Calculations on TiNbC [P3m1] with SevenNet-0 (machine-learned potential) yield an elastic constant C44 of 41.76 GPa, a Poisson's ratio (Hill average) of 0.325, a longitudinal speed of sound in a polycrystal of 6.473 km/s, a transverse speed of sound in a polycrystal of 3.295 km/s and an elastic Debye temperature of 459.4 K.